DFT results

With DFT (PBE), we obtain for a B4 magnesium oxide(11-20) slab (6.6 Å film) a CBM depth below vacuum of 2.61 eV. When MgO (Fm-3m) is measured, the electron affinity is 0.85 eV. With DFT (PBEsol), we obtain for a wurtzite indium antimonide(11-20) slab (7.0 Å film) a CBM depth below vacuum of 4.23 eV. As measured, InSb (F-43m) has an electron affinity of 4.6 eV. Calculations on the (11-20) surface of Mg2AsCl [R3m] (10.9 Å film) with SCAN yield a CBM depth below vacuum of 3.50 eV. With HSE06@PBE, we obtain for the (10-10) surface of 6H-ZnS [P63mc] (4.4 Å film) a CBM depth below vacuum of 3.97 eV. Experiment gives ZnS (phase not stated) an electron affinity of 3.9 eV (300 K).